Calculated properties

PBE gives a (001) slab of monoclinic ZnP2O6 (zinc metaphosphate) in C2/c (t_film = 7.1 Å) a specific surface energy of 0.98 J m-2.